Task: estimate the r2SCAN result for Tm₂Ge₂O₇ (thulium pyrogermanate) (space group Fd3̄m, no. 227).
Answer: density ρ 8.33 g/cm^3 and formation energy ΔE_cp relative to the most competing phases -60 meV/atom

Task: estimate the r²SCAN+rVV10 result for Ge₂N₄Ti (space group P3̄m1, no. 164).
Answer: mean atomic volume 11 Å^3/atom

Q: What does PBEsol give for CoPdAu6 (space group Fm-3m)?
A: The density ρ is 17.48 g/cm^3, the formation energy ΔE_cp relative to the most competing phases is 139 meV/atom and the N(E_F) is 0.90 per eV per atom.

Task: estimate the r2SCAN result for the calcium manganese germanide CaMn₃Ge (space group P4/nmm, no. 129).
Answer: maximum local magnetic moment 3.92 μ_B, magnetization 0.00 T and abs((N_↑ − N_↓)/(N_↑ + N_↓)) at E_F 95 %